When the (11$\bar{2}$0) face of rhombohedral Pb$_{3}$CdTe$_{4}$ (space group R$\bar{3}$m) (11.2 Å thin film) is calculated with r2SCAN, the valence band maximum below the vacuum level is 4.93 eV.